When the gas-phase reaction HfCp(NMe2)3 → HfCpH(NMe2)2 + MeN=CH2 is calculated with PBE0-D3(BJ) (remark: not checked against measurements), the reaction enthalpy at 298 K is 188.3 kJ/mol and the reaction entropy at 298 K and 1 bar is 171 J/(mol K).
We ran PW6B95-D3(BJ)//ωB97X-D3(BJ) on the gas-phase insertion In(CH3)3 + SiF2 → In(SiF2CH3)(CH3)2 and found that its reaction enthalpy at 298 K is -179.1 kJ/mol.
We ran PBE0-D3(BJ)//ωB97X-D3(BJ) on the insertion channel of the gas-phase SiH2 + MoO2Br2 reaction leading to MoO2(SiH2Br)Br (remark: the same calculation in ωB97M-V missed its lab check on transition metals' reaction enthalpies; a species has a lower, rearranged form) and found that its reaction enthalpy at 298 K is -213.2 kJ/mol.
We ran PBE0-D3(BJ)//ωB97X-D3(BJ) on RhCl3 + H2 → RhH2Cl3 (gas phase, oxidative addition) (remark: the same calculation in ωB97M-V missed its lab check on transition metals' reaction enthalpies; a ground state's spin is unsure; a species has a lower, rearranged form; the bond is only partly broken in the product) and found that its reaction enthalpy at 298 K is -14.2 kJ/mol.
We ran ωB97M(2)//PBE0-D3(BJ) on the gas-phase reaction BH2I → BH2 + I (remark: not checked against measurements) and found that its reaction enthalpy at 298 K is 362.0 kJ/mol.
We ran ωB97M-V//ωB97X-D3(BJ) on the gas-phase reaction Si(CH3)3(NHSi(CH3)3) + Si(CH3)(OSiH3)3 → Si(CH3)4 + Si(CH3)3(NHSi(OSiH3)3) (second reactant: a molecular model of a methyl; surface modeled: a low-k organosilicate) (remark: not checked against measurements) and found that its reaction enthalpy at 298 K is -10.2 kJ/mol, its Gibbs energy of reaction at 100 °C and 1 bar is -3.8 kJ/mol, its Gibbs energy of reaction at 200 °C and 1 bar is -1.7 kJ/mol, its Gibbs energy of reaction at 300 °C and 1 bar is 0.5 kJ/mol and its Gibbs energy of reaction at 400 °C and 1 bar is 2.7 kJ/mol.
We ran PW6B95-D3(BJ)//ωB97X-D3(BJ) on the gas-phase reaction Ru(cyclo[CHCHCHCHN])(EtCp) + Si(OH)4 → Ru(cyclo[CHCHCHCHN])(OSi(OH)3) + EtCpH (second reactant: a molecular model of a silanol, in a model with no Si-H; surface modeled: silica; EtCpH: 1-ethylcyclopentadiene) (remark: not checked against measurements; the new group bends back onto the metal, which a surface may not allow) and found that its reaction enthalpy at 298 K is 233.8 kJ/mol.
We ran CCSD(T)//ωB97X-D3(BJ) on the ZnCl + HCl abstraction channel of the gas-phase H + ZnCl2 reaction and found that its reaction enthalpy at 298 K is 8.1 kJ/mol.
We ran RPBE//PBE0-D3(BJ) on the gas-phase reaction CH3C(CH2)NH2 → CH2C(CH2)NH2 + H (remark: not checked against measurements) and found that its reaction enthalpy at 298 K is 346.8 kJ/mol.
When gas-phase abstraction from SiCl4 by CH3 to form SiCl3 and CH3Cl is calculated with r2SCAN-D4//ωB97X-D3(BJ), the reaction enthalpy at 298 K is 108.2 kJ/mol.
When the gas-phase ligand exchange SiH2Cl2 + Al(N(CH3)2)3 → SiHCl2N(CH3)2 + AlH(N(CH3)2)2 is calculated with PW6B95-D3(BJ)//ωB97X-D3(BJ) (remark: not checked against measurements), the reaction enthalpy at 298 K is 0.5 kJ/mol.
When the gas-phase oxidative addition Ru(cymene) + SiH4 → RuH(cymene)(SiH3) (cymene: p-cymene) is calculated with ωB97M-V//ωB97X-D3(BJ) (ωB97X-V for some structures) (remark: this method missed its lab check on transition metals' reaction enthalpies), the reaction enthalpy at 298 K is -229.0 kJ/mol, the Gibbs energy of reaction at 100 °C and 1 bar is -166.5 kJ/mol, the Gibbs energy of reaction at 200 °C and 1 bar is -149.4 kJ/mol, the Gibbs energy of reaction at 300 °C and 1 bar is -132.5 kJ/mol and the Gibbs energy of reaction at 400 °C and 1 bar is -115.8 kJ/mol.
We ran PBE0-D3(BJ)//ωB97X-D3(BJ) on Ru(CO)3 + SiH2Cl2 → RuH(SiHCl2)(CO)3 (gas phase, oxidative addition) (remark: the same calculation in ωB97M-V missed its lab check on transition metals' reaction enthalpies) and found that its reaction enthalpy at 298 K is -187.0 kJ/mol.
We ran r2SCAN-D4//PBE0-D3(BJ) on the gas-phase reaction Sn(OiPr)4 → SnH(OiPr)3 + Me2CO (remark: not checked against measurements) and found that its reaction enthalpy at 298 K is 84.0 kJ/mol.
We ran ωB97M-V//ωB97X-D3(BJ) on the bimolecular gas-phase exchange RhCl(PF3)2 + BH3 → RhH(PF3)2 + BH2Cl (remark: not checked against measurements) and found that its reaction enthalpy at 298 K is -7.9 kJ/mol, its Gibbs energy of reaction at 100 °C and 1 bar is -15.5 kJ/mol, its Gibbs energy of reaction at 200 °C and 1 bar is -17.9 kJ/mol, its Gibbs energy of reaction at 300 °C and 1 bar is -20.4 kJ/mol and its Gibbs energy of reaction at 400 °C and 1 bar is -23.0 kJ/mol.
When the gas-phase reaction Al(CH3CH(CH2)CH3)2(CH3) → Al(CH3CH(CH2)CH3)(CH3CHCH2)(CH3) + CH3 is calculated with CCSD(T)//PBE0-D3(BJ) (remark: not checked against measurements), the reaction enthalpy at 298 K is 319.5 kJ/mol.
We ran PBE0-D3(BJ) on the gas-phase reaction Si(CH3)3(N(C(CH3)(NCH3))(CH3)) → Si(CH3)(N(C(CH3)(NCH3))(CH3)) + C2H6 (remark: not checked against measurements) and found that its reaction enthalpy at 298 K is 159.9 kJ/mol and its reaction entropy at 298 K and 1 bar is 165 J/(mol K).
We ran RPBE//PBE0-D3(BJ) on the gas-phase reaction CuF → Cu + F and found that its reaction enthalpy at 298 K is 400.8 kJ/mol.
We ran ωB97M-V//ωB97X-D3(BJ) on the gas-phase reaction SiCl3(CH2CH2CH3) + cyclo[NHSiH2NHSiH2] → SiCl2(CH2CH2CH3)(cyclo[NSiH2NHSiH2]) + HCl (second reactant: a molecular model of a silazane ring of two Si; surface modeled: silicon nitride) (remark: not checked against measurements; a structure keeps a stray imaginary mode) and found that its reaction enthalpy at 298 K is -1.6 kJ/mol, its Gibbs energy of reaction at 100 °C and 1 bar is 7.6 kJ/mol, its Gibbs energy of reaction at 200 °C and 1 bar is 10.9 kJ/mol, its Gibbs energy of reaction at 300 °C and 1 bar is 14.2 kJ/mol and its Gibbs energy of reaction at 400 °C and 1 bar is 17.6 kJ/mol.
When the bimolecular gas-phase exchange TaF5 + SiH2Cl2 → TaHF4 + SiHCl2F is calculated with PW6B95-D3(BJ)//ωB97X-D3(BJ) (remark: not checked against measurements), the reaction enthalpy at 298 K is 27.3 kJ/mol.
We ran PBE0-D3(BJ) on the gas-phase reaction SeH(NEtMe) → SeH(NHMe) + C2H4 (remark: not checked against measurements) and found that its reaction enthalpy at 298 K is 98.4 kJ/mol and its reaction entropy at 298 K and 1 bar is 163 J/(mol K).
We ran ωB97M(2)//PBE0-D3(BJ) on the gas-phase reaction GeH3(OEt) → GeH4 + MeCHO (remark: not checked against measurements) and found that its reaction enthalpy at 298 K is 80.7 kJ/mol.
When the gas-phase proton-transfer reaction SiH2I2 + CH3OH → SiH2IOCH3 + HI is calculated with CCSD(T)//ωB97X-D3(BJ), the reaction enthalpy at 298 K is -29.1 kJ/mol.
We ran r2SCAN-D4//ωB97X-D3(BJ) on the bimolecular gas-phase exchange IrH(CO)4 + AlCl3 → IrCl(CO)4 + AlHCl2 (remark: not checked against measurements) and found that its reaction enthalpy at 298 K is 156.5 kJ/mol.